According to HSE06@PBE, KZnP in P6_3/mmc, hexagonal has a computed band gap of 1.7 eV.